DFT results

At the RPBE//rev-vdW-DF2 level, the surface reaction (CH3)3CNH2_ads → CH3C(CH2)(CH3)NH2_ads + H_ads on Ir(111) with 2.9 × 10¹⁴ cm⁻² of preadsorbed CH2CHCH2 (periodic surface cell of 1.03 square nanometres) (remark: any barrier to entering the layer is left out) shows an apparent activation barrier, referenced to the gas-phase reactant of 1.81 eV.
According to RPBE//rev-vdW-DF2, the elementary step SiCl4* → SiCl3* + Cl* on the Cl-precovered (9.0 per nm²) Si-terminated CoSi2(111) surface (periodic surface cell of 1.12 square nanometres) (remark: the barrier may be too high, as the path starts above the reactants' lowest state; the saddle has no imaginary mode on a rigid slab; the surface itself rearranges; the layer rearranges into a higher form than its reference, and a lower one may exist; may include a further rebuilding of the surface; the saddle is mainly another motion than the bond's breaking) has an apparent activation barrier, referenced to the gas-phase reactant of 4.49 eV and a change in transition-state energy from the clean surface, with both energies relative to the gas of 2.87 eV.
At the rev-vdW-DF2 level, the SiH3–Cl bond-breaking step SiH3Cl* → SiH3* + Cl* on Si-terminated NiSi2(111) with 5.2 CH2CHCH2 nm⁻² preadsorbed (periodic surface cell of 1.15 square nanometres) (remark: this method missed its lab check on clean surfaces' barriers; the layer has a lower arrangement that the search missed; the surface itself rearranges; the layer rearranges into a higher form than its reference, and a lower one may exist; the search may have missed a lower arrangement of the layer; only an estimate, as no saddle converged) shows an apparent activation barrier, referenced to the gas-phase reactant of 1.91 eV and a change in transition-state energy from the clean surface, with both energies relative to the gas of 1.65 eV.
At the r2SCAN+rVV10//rev-vdW-DF2 level, H loss from SiH4* to give SiH3* and H* on the Si-terminated (112) facet of tetragonal-phase MoSi2 already carrying 16.9 F adatoms per nm² (periodic surface cell of 1.24 square nanometres) (remark: the same calculation in rev-vdW-DF2 missed its lab check on clean surfaces' barriers; the layer has a lower arrangement that the search missed; the surface itself rearranges; the layer rearranges into a higher form than its reference, and a lower one may exist; may include a further rebuilding of the surface) shows an apparent activation barrier, referenced to the gas-phase reactant of 1.36 eV and a change in transition-state energy from the clean surface, with both energies relative to the gas of 1.19 eV.
At the RPBE//rev-vdW-DF2 level, the reaction chd* → cyclo[CH2CHCHCHCHCH]* + H* on Mo(110) precovered with 2.3 (EtCp) per nm² (1.75 nm² cell, chd: 1,3-cyclohexadiene) (remark: any barrier to entering the layer is left out) shows an apparent activation barrier, referenced to the gas-phase reactant of 1.57 eV.
According to RPBE//rev-vdW-DF2, the reaction Ru(tmm)(CO)3* → Ru(CH2C(CH)CH2)(CO)3* + H* on Al/Ru-terminated RuAl(110) (tmm: trimethylenemethane) has an apparent activation barrier, referenced to the gas-phase reactant of -0.49 eV.
According to RPBE//rev-vdW-DF2, the reaction Al(N(CH3)2)3* → Al(N(CH3)2)2* + N(CH3)2* on Al-terminated θ-CuAl2(001) precovered with 1.1 iPr-amd per nm² (1.83 nm² cell, iPr-amd: N,N'-diisopropylacetamidinate) has an apparent activation barrier, referenced to the gas-phase reactant of 0.89 eV and a change in transition-state energy from the clean surface, with both energies relative to the gas of 1.37 eV.
According to RPBE//rev-vdW-DF2, the reaction Sc(N(CH3)2)3* → Sc(CH3NCH2)(N(CH3)2)2* + H* on Al/Sc-terminated Al3Sc(111) precovered with 10.3 H per nm² (periodic surface cell of 2.03 square nanometres) has an apparent activation barrier, referenced to the gas-phase reactant of 1.11 eV and a change in transition-state energy from the clean surface, with both energies relative to the gas of 0.94 eV.
At the optB88-vdW//rev-vdW-DF2 level, the reaction AlH2(Cp)* → AlH(Cp)* + H* on Al-terminated NiAl(100) (remark: the same calculation in rev-vdW-DF2 missed its lab check) shows an apparent activation barrier, referenced to the gas-phase reactant of -2.75 eV.
According to RPBE//rev-vdW-DF2, the conversion of adsorbed Rh(acac)3 into adsorbed Rh(CH3C(O)CHC(CH2)O)(acac)2 plus adsorbed H on Rh(211) covered beforehand with 5.6 NH per nm² (1.78 nm² cell, acac: acetylacetonate) (remark: any barrier to entering the layer is left out) has an apparent activation barrier, referenced to the gas-phase reactant of 1.67 eV.
According to rev-vdW-DF2, the reaction Ru(CH2CHCH2)2(cod)* → Ru(cyclo[CCH2CH2CHCHCH2CH2CH])(CH2CHCH2)2* + H* on Ru(0001) precovered with 10.1 H per nm² (1.59 nm² cell, cod: 1,5-cyclooctadiene) (remark: this method missed its lab check on clean surfaces' barriers; the search may have missed a lower arrangement of the layer; any barrier to entering the layer is left out) has an apparent activation barrier, referenced to the gas-phase reactant of -0.07 eV.
According to RPBE//rev-vdW-DF2, the reaction Co(acac)2* → Co(acac)* + acac* on Co/Si-terminated CoSi(100) precovered with 1.9 acac per nm² (1.56 nm² cell, acac: acetylacetonate) (remark: a lower path may have been missed; only an estimate, as no saddle converged) has an apparent activation barrier, referenced to the gas-phase reactant of 3.54 eV.